Simulation summary

* (001)-oriented polar orthorhombic Hf0.5Zr0.5O2 (space group Pca2_1) between short-circuited titanium-terminated TiN(111) electrodes, 8 cation planes thick, ordered alloy, rock-salt TiN strained to fit the film, abrupt single-domain model, polarization counted from cubic fluorite, with W in place of the metal of the electrode's first plane at its top interface, polarized toward the top interface, planes counted from the interface that the polarization points away from: r2SCAN+rVV10 (remark: not checked against measurements) plane-resolved DOS at E = EF in cation plane no. 7 0.0036 per eV per cation, plane-resolved DOS at E = EF in cation plane no. 8 0.065 per eV per cation